Simulation summary

Calculations on a pair made of Al-site Si and an O vacancy in rhombohedral perovskite lanthanum aluminum oxide (charge-state-specific ground-state geometry) with r2SCAN (remark: rough, as the host's stress is far from linear; the pair may not be bound; the supercell may bias an open shell's anisotropy; not checked against measurements) yield a lowest of the three principal elastic dipole components, charge +2, Fermi level pinned to the VBM (positive = lattice dilation) of -6.0 eV, an intermediate principal value of the elastic dipole tensor (positive = expansive) for charge state +2, Fermi level at the VBM of -3.3 eV and a maximum principal elastic dipole, charge +2, EF − E_VBM = 0 (positive for expansion) of -2.4 eV.